{"compound": "PbSO3", "space_group": "Pnma", "lab value": "formation enthalpy -657 kJ/mol, or -1.36 eV/atom (298.15 K)", "method": "DFT (PBEsol)", "enthalpy of formation [eV atom⁻¹]": -1.36}
{"compound": "2H-WS2", "space_group": "P63/mmc", "system": "Ta substituting for W, 1 in 8", "lab value": "undoped WS2 (2H, P63/mmc): band gap 1.35 eV (bulk)", "method": "PBE+D3(BJ)", "calculated widest DOS gap near the Fermi level EF [eV]": 0.719, "calculated occupied-unoccupied gap [eV]": 0.000}
{"compound": "InAlP2", "space_group": "P-4m2", "system": "(100) surface, 18.0 Å film", "method": "DFT-LDA", "remark": "doubtful: it includes the strain energy of another functional's geometry", "surface energy per unit area [J m⁻²]": 0.91}
{"compound": "tetragonal PTO", "space_group": "P4mm, no. 99", "system": "N_O (1-fold site), 16.7% N doping, +0.5% biaxial strain in the (001) plane", "method": "DFT (PBE)", "a-axis lattice constant [Å]": 3.861, "lattice parameter c [Å]": 4.611, "mean distance between the dopant and the closest atom [Å]": 1.862, "atomic volume change ΔΩ/Ω0 [%]": -2.367}
{"compound": "TiMo3N2", "space_group": "Imm2", "system": "(010) surface, 4.2 Å film", "method": "DFT (r2SCAN)", "surface energy per unit area [J m⁻²]": 1.92}
{"compound": "(100) PtNiGe2 surface", "space_group": "Pmn21, no. 31", "system": "5.4 Å thin film", "method": "DFT (PBEsol)", "electronic density of states near the Fermi level (within about 0.2 eV) [states/eV per atom]": 0.541}
{"compound": "BaAu5", "space_group": "P6/mmm, no. 191", "system": "La_Ba, 1 out of 6", "method": "DFT (r2SCAN)", "remark": "doubtful", "electronic density of states near the Fermi level (within about 0.4 eV) [states/eV per atom]": 0.372}
{"compound": "(11-20) h-BN-type magnesia surface", "system": "8.7 Å thin film", "lab value": "MgO (Fm-3m): ionisation energy 6.7 eV (MIES)", "method": "HSE06@PBE", "valence band maximum below the vacuum level [eV]": 6.57}
{"compound": "(11-20) AgGaNBr surface", "space_group": "R3m, no. 160", "system": "10.0 Å thin film", "method": "DFT (PBEsol)", "valence band maximum below the vacuum level [eV]": 6.25}
{"compound": "ordered Sn0.25Si0.75", "space_group": "P21/m, no. 11", "method": "GFN1-xTB (tight binding)", "atomic volume [A^3/atom]": 23.8}
{"compound": "(010) PdNiSi2 surface", "space_group": "Pmc21, no. 26", "system": "5.9 Å thin film", "method": "PET-OMat-S (machine-learned potential)", "surface energy per unit area [J m⁻²]": 1.54}
{"compound": "LaPtGe", "space_group": "I41md, no. 109", "method": "SevenNet-l3i5 (machine-learned potential)", "enthalpy of formation [eV atom⁻¹]": -1.13}
{"compound": "(110) YInN2 surface", "space_group": "P4/mmm, no. 123", "system": "9.5 Å thin film", "method": "RPBE", "calculated VBM–CBM gap [eV]": 0.00}
{"compound": "YGa2AlN4", "space_group": "P2/m, no. 10", "method": "HSE03", "calculated VBM–CBM gap [eV]": 1.87}
{"compound": "MnSb2F12", "system": "Sn substituting for Sb in a sheet, 16.7% Sn", "method": "DFT (r2SCAN)", "remark": "doubtful", "valence band maximum below the vacuum level [eV]": 8.91}
{"compound": "WSiC2", "space_group": "P63mc, no. 186", "system": "Cu_i⁰, 32 atoms per supercell", "method": "DFT (PBEsol)", "largest displacement of a host atom [Å]": 0.759}